First-principles data

rev-vdW-DF2 run on reaction Rh(acac)(cod)* → Rh(cod)* + acac* on Rh(211) precovered with 7.9 O per nm², 1.78 nm² cell, acac: acetylacetonate, cod: 1,5-cyclooctadiene (remark: this method missed its lab check on clean surfaces' barriers; the clean surface was searched harder than the layer; only an estimate, as no saddle converged; it binds differently on the clean surface) finished: coverage-induced shift of the transition-state energy from its clean-surface value, both relative to the gas phase = 2.16 eV